B2GP-PLYP-D3(BJ)//ωB97X-D3(BJ) predicts that gaseous Sn(vinyl)4 (name: tetravinyltin) (remark: not checked against measurements) has an adiabatic IE of 8.54 eV.
PBEsol on HSE06 geometries gives a complex of Cu substituting for Zn and F substituting for O (Cu_Zn–F_O) in wurtzite ZnO (charge +1, spin 1/2, about Cs symmetry, nucleus: F with 3 Zn at 2.10 to 2.12 Å, part of the defect, 2.48 Å from the atom with the most spin) (remark: in a test radical the isotropic part was over 25% off the all-electron value) an isotropic ¹⁹F hyperfine coupling constant of -17.0 MHz and a ¹⁹F dipolar hyperfine coupling T (A∥ = A_iso + 2T) of 2.76 MHz.